Computed values

With VASP (PBEsol), we obtain for the TiRe (B$_2$) structure at a richness in rhenium of 0.3 a share of {100} facets of 88.4 %, a mean work function of 3.45 eV and a mean surface stress of 0.812 N/m. With PBE surface energies in the Wulff construction, we obtain for AuMg (B2) at Mg richness 0.95 a share of {100} facets of 17.5 %.